Calculated properties

Task: estimate the rVV10 result for Hf2TaSe4Te2 (space group C2/m).
Answer: average DOS within approximately ±0.2 eV of the Fermi level 0.404 states/eV per atom, VRH shear modulus G 20.13 GPa, E$_{VRH}$ 49.62 GPa and ν$_{H}$ 0.233

Task: estimate the HSE06 result for the (110) facet of Zr$_{2}$CrZn (space group P4/mmm, No. 123) (9.2 Å thick film).
Answer: average DOS within approximately ±0.2 eV of the Fermi level 0.529 states/eV per atom, electron spin polarization in an energy window around E$_{F}$ -19.51 % and maximum spin magnetic moment on a single atom 3.646 μB

Task: estimate the PBEsol result for the (100) facet of SrNi$_{2}$Si$_{2}$N (space group I4/mmm, No. 139) (5.7 Å thick film).
Answer: average DOS within approximately ±0.2 eV of the Fermi level 0.425 states/eV per atom

Task: estimate the r2SCAN+D3(BJ)-ATM result for the (110) surface of TiTaNb2N4 (space group P4mm) (10.8 Å film).
Answer: average DOS within approximately ±0.2 eV of the Fermi level 0.360 states/eV per atom

Task: estimate the r2SCAN result for CaRh$_{2}$Ge$_{2}$ (space group P4/nmm, No. 129).
Answer: average DOS within approximately ±0.2 eV of the Fermi level 0.419 states/eV per atom

Q: What does r2SCAN+SOC give for the (100) facet of LaY$_{2}$In (space group I-4m2, No. 119) (9.5 Å thick film)?
A: The average DOS within approximately ±0.2 eV of the Fermi level is 1.334 states/eV per atom.

Q: What does PBEsol give for the (10-10) facet of Zr$_{2}$Ni$_{4}$ZnAl (space group P-3m1, No. 164) (7.0 Å thick film)?
A: The average DOS within approximately ±0.2 eV of the Fermi level is 0.666 states/eV per atom.

Task: estimate the r2SCAN result for the (100) facet of Sc$_{2}$In$_{3}$ (space group P4/m, No. 83) (10.6 Å thick film).
Answer: average DOS within approximately ±0.2 eV of the Fermi level 0.806 states/eV per atom

Task: estimate the r2SCAN result for the (110) facet of Fe$_{3}$CoPt$_{4}$ (space group P4/mmm, No. 123) (3.8 Å thick film).
Answer: average DOS within approximately ±0.2 eV of the Fermi level 0.728 states/eV per atom, electron spin polarization in an energy window around E$_{F}$ -69.01 % and maximum spin magnetic moment on a single atom 3.511 μB

Q: What does HSE06 give for the (111) facet of Rh$_{3}$Sn (space group Pm-3m, No. 221) (11.3 Å thick film)?
A: The average DOS within approximately ±0.2 eV of the Fermi level is 0.480 states/eV per atom.

Q: What does mBEEF give for the (10-10) surface of Y3FeAl3Sn2 (space group P-62m) (6.2 Å film)?
A: The average DOS within approximately ±0.2 eV of the Fermi level is 0.786 states/eV per atom.

Q: What does PBEsol give for the (010) facet of MnFe$_{4}$PtNi$_{2}$ (space group Cm, No. 8) (6.8 Å thick film)?
A: The average DOS within approximately ±0.2 eV of the Fermi level is 0.980 states/eV per atom, the electron spin polarization in an energy window around E$_{F}$ is -48.63 % and the maximum spin magnetic moment on a single atom is 4.011 μB.

Q: What does v2-sregTM give for In$_{2}$GaTe$_{2}$Se (space group I4mm, No. 107)?
A: The average DOS within approximately ±0.2 eV of the Fermi level is 0.462 states/eV per atom.

Q: What does HSE06 give for ZrPtZn2 (space group F-43m)?
A: The average DOS within approximately ±0.2 eV of the Fermi level is 0.307 states/eV per atom and the average electron speed at the Fermi level is 4.133 10⁵ m/s.

Task: estimate the HSE06 result for the (101) facet of Ta$_{5}$W$_{4}$Zn (space group P4/mmm, No. 123) (12.7 Å thick film).
Answer: average DOS within approximately ±0.2 eV of the Fermi level 0.489 states/eV per atom

Task: estimate the PBEsol result for the (001) facet of CrGe$_{2}$ (space group Pnma, No. 62) (8.2 Å thick film).
Answer: average DOS within approximately ±0.2 eV of the Fermi level 0.631 states/eV per atom, electron spin polarization in an energy window around E$_{F}$ 1.91 % and maximum spin magnetic moment on a single atom 2.744 μB

Task: estimate the HSE06+D3(BJ) result for a freestanding sheet of HfZrTaS$_{6}$ (space group Cm, No. 8) (2 layers thick).
Answer: average DOS within approximately ±0.2 eV of the Fermi level 0.216 states/eV per atom

Task: estimate the BEEF-vdW result for the (11-20) surface of Rh3Cu (space group R-3m) (13.3 Å film).
Answer: average DOS within approximately ±0.2 eV of the Fermi level 1.405 states/eV per atom

Task: estimate the HSE06 result for the (010) facet of HfNbTi$_{2}$C$_{4}$ (space group Cm, No. 8) (4.7 Å thick film).
Answer: average DOS within approximately ±0.2 eV of the Fermi level 0.308 states/eV per atom

Task: estimate the PBEsol+SOC result for the (100) surface of CoPtNi2 (space group I4/mmm) (3.6 Å film).
Answer: average DOS within approximately ±0.2 eV of the Fermi level 1.601 states/eV per atom, maximum spin magnetic moment on a single atom 1.980 μB and maximum absolute m$_{orb}$ over all atomic sites 0.097 μB

Task: estimate the r2SCAN result for Zr$_{3}$SiO (space group Cmcm, No. 63).
Answer: average DOS within approximately ±0.2 eV of the Fermi level 0.327 states/eV per atom

Task: estimate the HSE06 result for the (10-10) facet of SrPt$_{2}$CuSi$_{2}$ (space group P-3m1, No. 164) (10.8 Å thick film) (remark: doubtful).
Answer: average DOS within approximately ±0.2 eV of the Fermi level 0.281 states/eV per atom

Task: estimate the PBEsol result for the (001) facet of MoNiSi (space group Pnma, No. 62) (10.4 Å thick film).
Answer: average DOS within approximately ±0.2 eV of the Fermi level 0.738 states/eV per atom

Task: estimate the BEEF-vdW result for a film, in (010) orientation, of TiNb$_{3}$Ga$_{2}$ (about 13 Å thick, orientation given in the ordered crystal's axes, with indium in place of the outermost gallium).
Answer: average DOS within approximately ±0.2 eV of the Fermi level 0.958 states/eV per atom

Task: estimate the LDA result for the (110) surface of V2CrMn (space group Fm-3m) (4.0 Å film).
Answer: average DOS within approximately ±0.2 eV of the Fermi level 1.406 states/eV per atom

Q: What does optPBE-vdW give for the (10-10) surface of La3NiIn3Ge2 (space group P-62m) (19.4 Å film)?
A: The average DOS within approximately ±0.2 eV of the Fermi level is 0.566 states/eV per atom.

Q: What does HSE06 give for the (100) facet of SrIrSi (space group P4/nmm, No. 129) (8.2 Å thick film)?
A: The average DOS within approximately ±0.2 eV of the Fermi level is 0.428 states/eV per atom.

Q: What does HSE06 give for the (100) facet of Co$_{2}$NiAl$_{5}$ (space group I4mm, No. 107) (5.9 Å thick film)?
A: The average DOS within approximately ±0.2 eV of the Fermi level is 0.409 states/eV per atom.

Task: estimate the HSE06 result for the (100) facet of Zr$_{2}$CoNi (space group P2$_{1}$/m, No. 11) (9.8 Å thick film).
Answer: average DOS within approximately ±0.2 eV of the Fermi level 0.645 states/eV per atom

Q: What does r2SCAN+rVV10 give for the (11-20) facet of SrNiAl$_{2}$ (space group R3m, No. 160) (4.2 Å thick film) (remark: doubtful)?
A: The average DOS within approximately ±0.2 eV of the Fermi level is 0.837 states/eV per atom.

Q: What does PBEsol give for the (100) facet of ZrRh$_{2}$ (space group Pnma, No. 62) (5.5 Å thick film)?
A: The average DOS within approximately ±0.2 eV of the Fermi level is 0.839 states/eV per atom.

Task: estimate the LDA result for WMoC (space group P-3m1, No. 164).
Answer: average DOS within approximately ±0.2 eV of the Fermi level 0.490 states/eV per atom